When YZnAl(10-14) surface in P63/mmc, No. 194 is calculated with r²SCAN, the E_vac − EF is 3.76 eV.